First-principles data

At the DFT (LDA) level, rhombohedral Ir3Co4 in R3m shows a magnetization M of 0.87 μB/atom.
According to DFT-r2SCAN, orthorhombic TiMnFePt in Pmmm (uniaxial strain ε = -1.2% along [001]) (remark: doubtful) has a calculated bandgap of 0.00 eV.